Simulation summary

Crystal, Space group, Theory, Remark, Static ε_r
Ag1 Ba2 Sb1, R3m, GGA-PBEsol, doubtful, 17.5
Cd1 Mg1 Sb4 Si2, I-4, r²SCAN, doubtful, 14.1
KLi2SbSe2S2, Fmm2, r²SCAN, -, 7.8
Cl5 In1 K2, C2, GGA-PBEsol, -, 4.8